Computed values

CoGdSi3 (space group No. 42) by DFT-PBEsol -> cell volume per atom 15.4 Å3/atom
Cs2KZrOH5 (space group I4mm), -0.5% uniaxial strain along [100] by MACE-MPA-0 (machine-learned potential) -> cell volume per atom 21.1 Å3/atom
SnCoBa2 (space group No. 160) by DFT (LDA) (remark: doubtful) -> cell volume per atom 36.1 Å3/atom
OsNaF6 (space group No. 166) by r2SCAN+D3(BJ) -> cell volume per atom 13.2 Å3/atom
ZnCd2Se3 (space group No. 156) by r2SCAN+SOC -> cell volume per atom 26.7 Å3/atom
LaSe2 (space group Immm), +0.75% biaxial strain in the (010) plane by DFT-r2SCAN -> cell volume per atom 30.1 Å3/atom
NiIr3Si2 (space group No. 115) by r2SCAN+rVV10 -> cell volume per atom 14.1 Å3/atom
CaSnTeO6 (space group P312) by PET-MAD-S 1.6 (machine-learned potential) -> cell volume per atom 13.5 Å3/atom
Al2GaBSb4 (space group No. 6) by DFT-HSE06 -> cell volume per atom 26.1 Å3/atom
Zn8Ni (space group No. 139) by r2SCAN+rVV10 -> cell volume per atom 13.1 Å3/atom
Mo2WTaSi8 (space group No. 47) by optPBE-vdW -> cell volume per atom 14.1 Å3/atom
Sb4Se4TeS (space group P2/m) by HSE06+D3(BJ) -> cell volume per atom 25.7 Å3/atom
RbKO (space group F-43m) by DFT-r2SCAN -> cell volume per atom 23.7 Å3/atom
Cd3MgS2TeSe (space group No. 8) by MACE-MPA-0+D3(BJ) (machine-learned potential) -> cell volume per atom 27.7 Å3/atom
YbNi4Cd (space group F-43m), -3% biaxial strain in the (111) plane by SevenNet-0 (machine-learned potential) -> cell volume per atom 13.5 Å3/atom
BaMgAu2Sn (space group I-4m2) by optB86b-vdW -> cell volume per atom 25.4 Å3/atom
Ag4SiGeS6 (space group No. 8) by DFT-PBEsol -> cell volume per atom 21.0 Å3/atom
Al3InP3As (space group No. 25), 1.5 GPa by GFN1-xTB (tight binding) -> cell volume per atom 22.2 Å3/atom
ZnMg4S5 (space group No. 119) by DFT-r2SCAN -> cell volume per atom 22.0 Å3/atom
Ni2SrB2N (space group No. 139) by AM05 -> cell volume per atom 11.0 Å3/atom
MnRu2Sn (space group P4/mmm) by DFT-r2SCAN -> cell volume per atom 15.0 Å3/atom
NbCrSr2O6 (space group No. 12), 2 GPa by MACE-MPA-0 (machine-learned potential) (remark: not the ground state) -> cell volume per atom 12.7 Å3/atom
SnGa2ZnN4 (space group No. 25) by optPBE-vdW -> cell volume per atom 13.0 Å3/atom
SrRh2Sn2 (space group Fmmm) by DFT-PBEsol -> cell volume per atom 22.1 Å3/atom